Computed values

According to ωB97M-V/SMD//B3LYP-D4, the cleavage of the Si–Si bond in the Si cluster model SiH(SiH$_3$)$_2$-SiH$_3$ by aqueous NH$_2$O⁻ (1 M etchant, 3 more waters treated explicitly, associative channel) (remark: this method missed its lab check; no saddle was found, so a constrained structure stands in for it) has a Gibbs free energy of TS2 (Si–Si bond cleavage) relative to the separated reactants at 25 °C of 52.5 kJ mol⁻¹. At the ωB97M-V/SMD//B3LYP-D4 level, the reaction of H$_2$O$_2$ with MoO$_2$(OH)–OMoO$_2$OH (model compound for MoO$_3$) in water that cleaves the Mo–O linkage but not the reagent's O–O bond (explicit solvation by 3 further H2O, 1 mol dm⁻³ etchant, mechanism in which the metal first coordinates the new ligand) (remark: this method missed its lab check; in ωB97M-V/SMD it lies below a neighboring minimum, so is no barrier from that side; includes the metal's uptake of water; the metal may hold too few waters; forms with a further bridge, which can be much lower, were left out) shows a relative Gibbs energy of TS2 (hydrogen transfer, 25 °C, separated reactants as zero) of 31.0 kJ mol⁻¹. At the ωB97M-V/C-PCM//B3LYP-D4 level, the aqueous oxidation of the Ge-Si bond of Ge(SiH3)(OH)2-SiH3 (a cluster model of SiGe) by HOCl (3 further explicit waters, etchant at 1 mol/L, multistep oxidation) (remark: this method missed its lab check; in ωB97M-V/SMD it lies below a neighboring minimum, so is no barrier from that side) shows a relative Gibbs energy of TS2 (hydrogen transfer, 25 °C, separated reactants as zero) of 38.1 kJ mol⁻¹. According to ωB97M-V/SMD//B3LYP-D4, the aqueous reaction Si(NH$_2$)$_2$NH(SiH$_2$NH)$_2$ (ring cluster model of silicon nitride) + HF$_2$⁻ with Si–N cleavage at Si(NH$_2$)$_2$-NH (1 M etchant, 3 more waters treated explicitly, associative channel) (remark: this method missed its lab check; in ωB97M-V/SMD it lies below a neighboring minimum, so is no barrier from that side) has a relative Gibbs energy of TS2 (hydrogen transfer, 25 °C, separated reactants as zero) of 39.7 kJ mol⁻¹ and a ΔG(separated reactants → H-transfer TS3) at 25 °C of 41.2 kJ mol⁻¹.